BaSrHfTiO6 (Pmmm) (+2% biaxial strain in the (100) plane, other dimensions held) was studied in r2SCAN, where its average electron effective mass equals 0.76 m0.